Computed values

amorphous SiO2 with 4.1 OH per nm², bis(ethylcyclopentadienyl)ruthenium adsorbed on a full inhibitor layer of (dimethylamino)dimethyl(3,3,3-trifluoropropyl)silane (bound by SiMe2(C2H4CF3)(NMe2) + H* → SiC5H10F3* + C2H7N; 2.1 per nm²), less one molecule per cell,, 1.45 nm² cell
functional: optB88-vdW//r2SCAN+rVV10
remark: not checked against measurements; one patch of a glass that a learned potential made; the slab has a lower form
molecular ΔE$_{ads}$ (negative for binding): -1.47 eV

bare (110) face of tungsten, full inhibitor layer of (dimethylamino)dimethyl(3,3,3-trifluoropropyl)silane (bound by SiMe2(C2H4CF3)(NMe2) → SiC6H13NF3* + CH3*), lateral cell area 1.48 nm², 1.3 molecules per square nanometre
functional: r2SCAN+rVV10
remark: this form may be reached only by further steps
mean silicon-tungsten bond length to the surface: 2.72 Å
mean nitrogen-tungsten bond length to the surface: 2.27 Å
mean Q$_{Bader}$ of a molecule's largest adsorbed fragment: -0.40 e
difference in cell dipole moment, inhibited minus uninhibited surface (positive if its positive end points outward): 0.79 e Å

hydroxylated m-HfO$_2$($\bar{1}$11) (2.3 terminal OH/nm², 2.3 bridging OH/nm²), inhibitor layer of aniline (bound by aniline + OH* → C6H6N* + H2O), 1.31 nm² of surface per supercell
functional: r2SCAN+rVV10
remark: this method missed its lab check on layers' densities and losses; the full layer is unfavourable at 200 °C and 100 Pa
saturation density of molecules, until sites are exhausted or further molecules bind over 0.5 eV more weakly than the first: 4.6 molecules per nm²

clean TiN(100), reaction [C7H8N]* + MoCl5 → Cl* + [C7H8N]MoCl4* at a full inhibitor layer of p-toluidine (bound by toluidine → C7H8N* + ½ H2; 5.6 per nm²), less one molecule per cell,, at a gas pressure of 10 Pa, in a 1.78 nm² simulation cell
functional: transition-state theory on r2SCAN+rVV10
remark: not checked against measurements; each molecule is taken to wait as the bound ion; from a constrained structure, not a true saddle; in the adsorbed product the ligand only bridges to the surface; the adsorbed precursor is ionized, so this holds only at about one per cell; the product can fall back, so it assumes a further step that takes 1 s; the top may be a constrained point on the way into the layer; the top of the way in, as none of the reaction's own was located; with estimated vibrations
log10(net TOF / s⁻¹) at 250 °C, without competing reactions: -7.7
log10(net TOF / s⁻¹) at 400 °C, without competing reactions: -8.0
log10(net TOF / s⁻¹) at 550 °C, without competing reactions: -9.2

bare Ru(10-10), reaction Hf(NMe2)4 → C8H23HfN4* + H* (by C-H scission; Hf(NMe2)4 = tetrakis(dimethylamido)hafnium) at a full inhibitor layer of (dimethylamino)trimethylsilane (bound by SiMe3(NMe2) → SiC5H14N* + ½ H2; 2.2 per nm²), 0.92 nm² cell
functional: r2SCAN+rVV10
remark: not checked against measurements; crowded by its periodic images; its electronic state is in doubt; r2SCAN+rVV10's magnetism here may be an artefact
activation barrier from the adsorbed state: 0.80 eV

bare (111) face of copper, full inhibitor layer of CF3C2H4SH (bound by CF3C2H4SH → C3H4SF3* + ½ H2), lateral cell area 1.48 nm², 6.1 molecules per square nanometre
functional: r2SCAN+rVV10
mean sulfur-copper bond length to the surface: 2.30 Å
mean Q$_{Bader}$ of a molecule's largest adsorbed fragment: -0.42 e
difference in cell dipole moment, inhibited minus uninhibited surface (positive if its positive end points outward): -0.42 e Å